the reaction Rh(CH2CHCHCH2)(Cp)* → Rh(Cp)* + CH2CHCHCH2* on Rh(111) | optB88-vdW//rev-vdW-DF2 (remark: this method puts whole depositions too far uphill) | reaction energy with each species adsorbed separately: -0.59 eV
B3-type GaN with cation-site occupancies of 25% Ca and 25% Zr, no applied stress, one SQS realization with cell contents Ga24Ca12Zr12N48 | r²SCAN (remark: not checked against measurements) | energy above the wurtzite phase: 109.5 meV per formula unit
RhSi (Pnma), randomly placed interstitial O atoms, 3.0 per 100 lattice sites, atoms at rest, averaged over directions | r²SCAN + Kubo-Greenwood on PBEsol geometries (remark: not checked against measurements; may be somewhat high, as the method gives the perfect crystal a resistivity too; the host has few or slow carriers, so it may be off severalfold; many defects may have changed form on relaxing) | ρ0: 169 μΩ cm | concentration-normalised residual resistivity of the defects: 56 μΩ cm per % of sites
the Ru adatom on Al-terminated CsCl-type RuAl(100), ideal cut, lowest-energy termination | r²SCAN (remark: not checked against measurements; uses lower magnetic states in which it wasn't relaxed) | effective formation energy for the stoichiometric composition of the bulk at 300 °C, relative to that bulk: 1.84 eV
dissociative ionization of gaseous Ru(O2CH)2 to Ru(O2CH)⁺ + O2CH + 2e⁻ by electron impact | ωB97M-V//ωB97X-D3(BJ) (remark: not checked against measurements) | thermochemical threshold at 0 K: 12.29 eV
a-In-Ga-O (cation ratio In:Ga = 1:2), O atom (bonded to 3 Ga at 1.79 to 2.00 Å), quenched sample no. 2, free of defects | HSE06 on r²SCAN geometries (remark: such values missed their lab check; a learned potential made the glass) | electric quadrupole coupling constant C_Q of the O-17 nucleus: 4.50 MHz
amorphous In-Ga-Zn-O (In:Ga:Zn = 5:1:3), In atom (with a share of the trapped electrons; neighbours O at 2.22, 2.22, 2.24 and 2.24 Å; nearest metal In at 2.75 Å; 3.97 Å from the defect) at interstitial H (charge -1; as a hydroxyl; nearest metals Zn at 2.6 Å, In at 2.6 Å, Zn at 3.0 Å, In at 3.0 Å and In at 3.2 Å) | HSE06 ΔSCF on r²SCAN geometries (remark: not checked against measurements; a learned potential made the glass; it may ionize in a larger cell; metals trap two of the electrons, and in HSE06 such forms are almost never as stable as charge +1; includes a lasting rearrangement of the glass; without the cell's charged background, about 0.2 eV higher per unit of positive charge) | In 3d XPS binding energy shift vs. the mean over In atoms in the defect-free film: -0.42 eV
second activated complex formed as F⁻ breaks the Ge–Si bond of Ge(OH)2F-SiH3 (a cluster mimicking SiGe) in aqueous solution, 3 further explicit waters, etchant at 1 mol/L, associative path; at this point: Ge-Si breaks | B3LYP-D4/C-PCM | Ge–Si(leaving group) distance: 3.532 Å | abs(ν_imag): 114 cm^-1
clean (111) facet of Cu, full inhibitor layer of hexamethyldisilazane (bound by SiMe3(NHSiMe3) → Si2C6H18N* + ½ H2), inhibitor coverage 2.7 nm⁻² (molecules), 1.48 nm² cell | r²SCAN+rVV10 (remark: the full layer is unfavourable at 200 °C and 100 Pa; this layer may not form) | mean C-Cu bond length to the surface: 2.22 Å | average Bader partial charge of the largest surface-bound fragment of a molecule: -0.38 e | difference in cell dipole moment, inhibited minus uninhibited surface (positive if its positive end points outward): 0.97 e Å
the gas-phase dissociation ZnMeBr⁻ → ZnBr⁻ + CH3 | ωB97M-V//ωB97X-D3(BJ) (remark: not checked against measurements) | 0 K dissociation energy: 1.18 eV
orthorhombic SrAu3Al2 (#62), relaxed using the r2SCAN functional, b the shortest axis and a the longest | r²SCAN + Boltzmann transport with a constant mean free path (remark: this method missed its lab check; the bands' parts of the mean Hall coefficient nearly cancel, so unequal scattering could change even its sign) | Hall carrier density at 295 K from the absolute value of the average Hall coefficient: 1.52 ×10²² cm⁻³ | μH/λ at 295 K (mean free path λ in nm): 1.84 cm²/(V s)
single Bi atom adsorbed on a suspended 2H-MoTe2 monolayer | r²SCAN+rVV10 (remark: such values missed their lab check) | charge-state transition level (+/0) referenced to the VBM: 0.21 eV | charge-state transition level (+/0) under the CBM: 0.97 eV | defect level ε(+1/0) with respect to the vacuum level: -4.87 eV | charge-state transition level (0/-) referenced to the VBM: 1.40 eV | charge-state transition level (0/-) under the CBM: -0.23 eV | defect level ε(0/-1) with respect to the vacuum level: -3.67 eV
amorphous Al2O3 with 7.2 OH per nm², MoO2Cl2 adsorbed on a full inhibitor layer of hexamethyldisilazane (bound by SiMe3(NHSiMe3) + H* → SiC3H9* + SiC3H11N; 2.7 per nm²), less one molecule per cell,, 1.11 nm² cell, gas at 10 Pa | transition-state theory on optB88-vdW//r²SCAN+rVV10 (remark: not checked against measurements; one patch of a glass that a learned potential made; the slab has a lower form; with estimated vibrations) | log10 of the equilibrium site occupancy (fraction of sites) by the intact molecule at 400 °C, neglecting reactions: -4.7
reaction Co(acac)2(g) + 2/3 Si3H8(g) → CoSi2(s) + 3 C2H2(g) + 4 CO(g) + 20/3 H2(g), acac: acetylacetonate | ωB97M-V with measured sublimation enthalpies and rev-vdW-DF2's formation energy of the solid (remark: this method missed its lab check) | ΔrH(298 K): 8.92 eV
H-covered Si(001)-2×1, with its top three layers of Ge, reaction H* + H* → H2(g) (recombinative desorption) at the two atoms of one dimer (Ge-H and Ge-H), 2.36 nm² surface cell | r²SCAN+rVV10 (remark: other bonds change too; the surface rearranged as it relaxed) | ZPE correction to the barrier: -0.12 eV | zero-point vibrational contribution to the energy of reaction to the separated products: -0.14 eV
4H-SiC:Sn (P63mc, [Sn] = 3.0×10²¹ cm⁻³, 6.25% of Si sites), dopants: neutral and periodic, site: hexagonal, neighbors: 4 C, lattice: undoped r2SCAN, site symmetry: 3m, SOC: off | HSE06 on r²SCAN geometries (remark: this method missed its lab check; another form is close in energy, and other methods may prefer it; other states lie between the host-like edges) | calculated Eg(doped) − Eg(undoped), taken between host-like band edges: -0.064 eV
the gas-phase ion-pair formation e⁻ + Ag(NH3) → Ag⁻ + NH3⁺ + e⁻ | B2GP-PLYP-D3(BJ)//ωB97X-D3(BJ) (remark: not checked against measurements) | thermochemical threshold at 0 K: 9.14 eV
bond scission of adsorbed CCN that gives C2* and N* on ruthenium (0001) | harmonic transition-state theory on RPBE//rev-vdW-DF2 | log10 kf(200 °C) in s⁻¹: -3.8 | log10 kf(300 °C) in s⁻¹: -1.1 | log10 kf(400 °C) in s⁻¹: 0.9 | log10 of the reverse rate constant in s⁻¹ at 300 °C, per site at unit coverages: -3.9
(101) surface of α-cristobalite SiO2 with 4.9 Q³ silanols/nm², band of the Si-O stretch of OH bonded to Si (mixed with the bend of OH bonded to Si; motion of the slab's own bonds; 5 modes per cell) at the reacting site before the step O-H* + Hf(OMe)4 → O-Hf(OMe)3* + MeOH, cell area 1.6 nm² | GGA-PBEsol | mean internuclear distance r of the bonds taking part in the stretch: 1.641 Å
O-deficient site (V_O) with added Cl close to the a-SiO2/a-InGaZnO4 interface, 1.2 Å into the a-InGaZnO4 from interface 2 | HISS (remark: one site in one model; an unsure charge correction; not checked against measurements) | binding energy of Cl relative to a free Cl atom (positive if bound), charge state -1 before and after binding: 2.92 eV
hexagonal Y5Si3C (#193), after r2SCAN structural relaxation | r²SCAN with spin–orbit coupling | specific Sharvin conductance, (0001) plane: 0.384 ×10¹⁵ S/m² | specific Sharvin conductance, (10-10) plane: 0.147 ×10¹⁵ S/m² | specific Sharvin conductance, (11-20) plane: 0.147 ×10¹⁵ S/m² | specific Sharvin conductance, (10-11) plane: 0.309 ×10¹⁵ S/m²
clean (0001) facet of Co, reaction [C4H9S]* + Ru(tmm)(CO)3 → [C4H9S]Ru(tmm)(CO)2* + CO (Ru(tmm)(CO)3 = tricarbonyl(trimethylenemethane)ruthenium) at a full inhibitor layer of butanethiol (bound by BuSH → C4H9S* + ½ H2; 6.1 per nm²), 1.47 nm² slab cell, gas phase at 10 Pa | transition-state theory on optB88-vdW//r²SCAN+rVV10 (remark: not checked against measurements; from a constrained structure, not a true saddle; with estimated vibrations) | log10(k/s⁻¹) from the adsorbed state at 250 °C: -60.4
amorphous In-Ga-Zn oxide (In:Ga:Zn = 2:1:1), Zn atom (bonded to 4 O; 2.40 Å from the defect) at interstitial H (charge -1; as H on metal; nearest metals Ga at 1.6 Å, Zn at 2.4 Å, In at 2.7 Å, In at 3.3 Å and In at 3.3 Å) | r²SCAN (remark: not checked against measurements; a learned potential made the glass; usually not the lowest form at this charge; without the cell's charged background, about 0.2 eV higher per unit of positive charge; with the core hole its sign may differ) | initial-state chemical shift of the Zn 1s binding energy from its mean in the defect-free film: 0.01 eV | Zn 1s binding energy shift without final-state effects, relative to the same atom in the absence of the defect: 0.02 eV
electron-impact ion-pair formation from gas-phase FeI2 giving FeI⁺ and I⁻ | ωB97M-V//ωB97X-D3(BJ) (remark: not checked against measurements) | thermochemical threshold at 0 K: 8.01 eV
gaseous IrF6⁻, anion of: iridium hexafluoride | ωB97M-V//ωB97X-D3(BJ) | ground-state multiplicity: 3
isolated neutral Te–La atom pair, lab energies for La on stationary Te, classical scattering off the repulsive wall of the lowest electronic state found | scalar-relativistic r²SCAN (remark: not checked against measurements) | elastic stopping cross section at 209 eV: 668 eV Å² | elastic stopping cross section at 627 eV: 1230 eV Å² | elastic stopping cross section at 2089 eV: 2250 eV Å² | elastic stopping cross section at 6266 eV: 3570 eV Å²
Zn on Hf's site near the interface of amorphous HfO2 on amorphous InGaZn4O7, 4.7 Å into the amorphous HfO2 from interface 1, at a site bonded to 7 O, Fermi level at the VBM of amorphous InGaZn4O7, against hcp Zn and hcp Hf | HISS (remark: one site in one model; its depth differs with its charge; a hybrid's energy for a metal is a doubtful reference; not checked against measurements) | E^f (q = -2): 13.48 eV
a-HfO2-coated a-In3GaZn2O8, N on O's site with added H (charge 0; 2.4 Å into the amorphous In3GaZn2O8 from the interface; nearest its centre are H at 0.5 Å, N at 0.5 Å and Zn at 2.1 Å) in a stack | PBEsol on HSE06 geometries (remark: atoms' shifts narrowly missed their lab check; one small model of the interface; a lower structure may be missing) | defect-induced ΔEB(O 1s) (initial state, one atom 2.9 Å from the defect center, higher of 2 distinct values there): 0.08 eV | defect-induced O 1s core-level binding-energy shift without final-state effects, for an individual atom 3.2 Å from the defect centre: -0.08 eV | defect-induced O 1s core-level binding-energy shift without final-state effects, for an individual atom 3.3 Å from the defect centre: 0.04 eV | defect-induced Hf 4f core-level binding-energy shift without final-state effects, for an individual atom 3.5 Å from the defect centre: -0.01 eV | defect-induced O 1s XPS binding energy shift in the initial-state approximation, averaged over 2 atoms located 3.5 Å from the center of the defect: 0.10 eV | defect-induced O 1s core-level binding-energy shift without final-state effects, for an individual atom 3.6 Å from the defect centre: 0.06 eV
H2O* + Cl* -> HCl* + OH* step on the Si-terminated C54-TiSi2(111) slab | harmonic transition-state theory on RPBE//rev-vdW-DF2 | log10 k_fwd (s⁻¹ per site, unit coverages) at 200 °C: 10.3 | log10 k_fwd (s⁻¹ per site, unit coverages) at 300 °C: 10.5 | log10 k_fwd (s⁻¹ per site, unit coverages) at 400 °C: 10.7 | log10 of the reverse rate constant in s⁻¹ at 300 °C, per site at unit coverages: 11.1
Sc(cyclo[C(CH2)CHCHCHCH]) adsorbed on Al/Sc-terminated Al3Sc(111) precovered with 12.1 N per nm², surface cell area 1.16 nm² | rev-vdW-DF2 (remark: the surface itself rearranges; the layer rearranges into a lower form than its reference; may include a further rebuilding of the surface) | shortest Sc-Al distance (adsorbate Sc, surface Al): 2.88 Å | shortest Sc_ads–Sc_surf distance: 3.27 Å | shortest C-Al distance (adsorbate C, surface Al): 2.02 Å | longest Sc-C bond length in the adsorbate: 2.64 Å | longest C-C bond length in the adsorbate: 1.50 Å
amorphous In-Ga-Zn-O (In:Ga:Zn = 3:2:1), O atom (bonded to 1 In and 2 Ga; 3.94 Å from the defect) at an O vacancy (charge 0; the missing O was bonded to 2 In and 2 Ga; nearest metals In at 2.1 Å, In at 2.1 Å, Ga at 2.1 Å, Ga at 2.4 Å and In at 3.5 Å) | LAK on r²SCAN geometries (remark: such values missed their lab check; a learned potential made the glass) | electric quadrupole coupling constant C_Q of the O-17 nucleus: 2.70 MHz
hexagonal Ti3Al (#194), randomly distributed Ti_Al substitutional defects, Al-site fraction 25%, overall site fraction 6.2/100 | GGA-PBEsol | RMS atomic displacement from lattice sites: 0.03 Å | largest principal strain against the perfect crystal at equal volume (in any cell, uncertain by up to 2 points): 0.3 %